Simulation summary

compound, space group, case, functional, remark, result
tetragonal Hf-Cr-Rh compound Hf₂CrRh, P4/mmm, -, r2SCAN+SOC, -, "density of states within about 0.2 eV of the Fermi level 0.535 states/eV per atom; largest spin moment on one atom 1.504 μB; largest orbital moment on one atom, in size 0.049 μB"
tetragonal V-Pd-Ni compound V₂PdNi₃, P4/mmm, -, LDA+SOC, -, density of states within about 0.2 eV of the Fermi level 1.117 states/eV per atom
cubic Nb-Co-Cu compound NbCoCu₄, F4̄3m, (001) in-plane biaxial strain of +1.5%, r2SCAN+rVV10, "doubtful: the average over energy may be far from the value at the Fermi level itself, and can even change the other way", density of states within about 0.2 eV of the Fermi level 0.375 states/eV per atom
rock-salt indium arsenide, -, -, GGA-PBEsol, -, density of states within about 0.2 eV of the Fermi level 0.569 states/eV per atom; mean Fermi velocity 8.465 10⁵ m/s
CdCuTiSe4, I-4, -, SG4, -, density of states within about 0.2 eV of the Fermi level 0.637 states/eV per atom
hexagonal Ru-Co compound RuCo₅, P6̄2m, -, HSE, -, density of states within about 0.2 eV of the Fermi level 0.413 states/eV per atom; spin polarisation near the Fermi level -62.87 %; largest spin moment on one atom 2.061 μB
NiPtAl2, P4/mmm, -, r²SCAN, -, density of states within about 0.2 eV of the Fermi level 0.401 states/eV per atom; mean Fermi velocity 6.789 10⁵ m/s
cubic Cr-Ir compound Cr₂Ir, Fd3̄m, -, optB86b-vdW, -, density of states within about 0.2 eV of the Fermi level 0.776 states/eV per atom
Cu2GeTe3, Imm2, -0.5% uniaxial strain along [001], HSE, -, density of states within about 0.2 eV of the Fermi level 0.073 states/eV per atom
monoclinic tantalum titanium phosphide TaTi₃P₄, C2, -, GGA-PBEsol, -, density of states within about 0.2 eV of the Fermi level 0.932 states/eV per atom
tetragonal La-Pt-In-Ga compound LaPtIn₄Ga₂, P4/mmm, -, vdW-DF-C09, -, density of states within about 0.2 eV of the Fermi level 0.299 states/eV per atom
monoclinic lutetium vanadium oxide LuV₂O₆, C2/m, -, BEEF-vdW, -, density of states within about 0.2 eV of the Fermi level 0.495 states/eV per atom; spin polarisation near the Fermi level 100 %; largest spin moment on one atom 0.517 μB
FeB, P-6m2, "+1.5% uniaxial strain along [1-100], other dimensions held", DFT-LDA, -, "density of states within about 0.2 eV of the Fermi level 0.448 states/eV per atom; mean Fermi velocity 3.595 10⁵ m/s; energy relative to the unstrained cell 2.484 meV/atom; uniaxial stress, positive in tension 7.387 GPa"
cubic Hf-Mn-Co-Rh compound HfMnCoRh, F4̄3m, +1% [001] uniaxial strain, GGA-PBEsol, -, "density of states within about 0.2 eV of the Fermi level 0.526 states/eV per atom; mean Fermi velocity 3.120 10⁵ m/s; spin polarisation near the Fermi level 7.25 %; largest spin moment on one atom 3.428 μB; energy relative to the unstrained cell 0.245 meV/atom; uniaxial stress, positive in tension 0.598 GPa"
cubic yttrium iridium boride Y₂Ir₆B, Fm3̄m, (001) in-plane biaxial strain of -1%, r²SCAN, -, "density of states within about 0.2 eV of the Fermi level 0.422 states/eV per atom; energy relative to the unstrained cell 3.976 meV/atom; mean in-plane stress, positive in tension -4.263 GPa"
Ag2S3, R-3m, at 7.5 GPa, r2SCAN+D3(BJ), -, density of states within about 0.2 eV of the Fermi level 0.387 states/eV per atom
cubic Ti-Pt-In compound Ti₆PtIn, Pm3̄, -, HSE, -, density of states within about 0.2 eV of the Fermi level 0.595 states/eV per atom; shear modulus (Hill average) 67.54 GPa; Young's modulus (Hill average) 175.5 GPa; elastic constant C11 256.8 GPa; elastic constant C12 90.27 GPa; elastic constant C44 58.69 GPa
trigonal hafnium oxide Hf₂O, P3̄m1, -, HSE, -, density of states within about 0.2 eV of the Fermi level 0.182 states/eV per atom; mean Fermi velocity 8.146 10⁵ m/s
monoclinic Co-Pd-Ni compound Co₂Pd₃Ni₄, C2/m, -, optPBE-vdW, -, density of states within about 0.2 eV of the Fermi level 1.126 states/eV per atom; spin polarisation near the Fermi level -72.33 %; largest spin moment on one atom 1.833 μB
tetragonal Sc-Ni-Ga compound ScNi₂Ga₇, I4/mmm, with the lattice vectors of ScPt₂Ga₇, GGA-PBEsol, -, density of states within about 0.2 eV of the Fermi level 0.310 states/eV per atom
Zr3TiC2In2, P3m1, -, SOGGA11, -, density of states within about 0.2 eV of the Fermi level 0.295 states/eV per atom
monoclinic Ru-Ag-Cu compound RuAgCu₂, P2/m, -, r²SCAN, -, density of states within about 0.2 eV of the Fermi level 0.390 states/eV per atom; mean Fermi velocity 5.326 10⁵ m/s
Ni2Cu3, Immm, -, MVS, -, density of states within about 0.2 eV of the Fermi level 0.941 states/eV per atom; spin polarisation near the Fermi level -68.43 %; largest spin moment on one atom 0.612 μB
CaZr2Mo, P4/mmm, -, revTPSS, -, density of states within about 0.2 eV of the Fermi level 0.938 states/eV per atom; mean Fermi velocity 2.397 10⁵ m/s
Nb5Ru, P4/mmm, +2% biaxial strain in the (001) plane, HSE, -, density of states within about 0.2 eV of the Fermi level 0.624 states/eV per atom
Sr2AgGa, R3m, -, GGA-PBEsol, -, density of states within about 0.2 eV of the Fermi level 0.767 states/eV per atom; mean Fermi velocity 3.509 10⁵ m/s
orthorhombic Hf-Nb-Pt compound Hf₃Nb₃Pt₂, Pmm2, "-4.5% [010] uniaxial strain, lateral dimensions fixed", r²SCAN, -, "density of states within about 0.2 eV of the Fermi level 0.557 states/eV per atom; energy relative to the unstrained cell 43.39 meV/atom; uniaxial stress, positive in tension -17.96 GPa"
rhombohedral In₅NAs₂Sb₂, R3m, -, r2SCAN+SOC, -, density of states within about 0.2 eV of the Fermi level 0.122 states/eV per atom
Cr3Si-type AlMo₃, -, -, rev-vdW-DF2, "doubtful: the average over energy may be far from the value at the Fermi level itself, and can even change the other way", density of states within about 0.2 eV of the Fermi level 0.455 states/eV per atom
trigonal Pd-Ni compound PdNi₂, P3̄m1, -, WC, -, density of states within about 0.2 eV of the Fermi level 1.641 states/eV per atom; mean Fermi velocity 2.592 10⁵ m/s; spin polarisation near the Fermi level -76.90 %; largest spin moment on one atom 0.769 μB
SrPt2SnGe, P4/nmm, -, r²SCAN, -, density of states within about 0.2 eV of the Fermi level 0.430 states/eV per atom
orthorhombic Nb-Ni compound Nb₂Ni, Fmmm, with the lattice vectors of Nb₂Pd, TM, -, density of states within about 0.2 eV of the Fermi level 0.956 states/eV per atom; mean Fermi velocity 3.963 10⁵ m/s